Calculations on Zn4STe3 in P3m1 with vdW-DF-cx yield a CBM effective mass of 0.14 m₀. With PBEsol, we obtain for SnCd4SiO8 in P3m1 a V/N of 14.0 Å³/atom.